Calculated properties

H2 adsorbed on a full inhibitor layer of ethanethiol (bound by EtSH → C2H5S* + ½ H2; 5.0 per nm²) on bare TiN(100) (1.78 nm² cell) was studied in RPBE//r2SCAN+rVV10 (remark: r2SCAN+rVV10 missed its lab check on layers' densities and losses), where its molecular adsorption energy (negative if bound) equals 0.39 eV.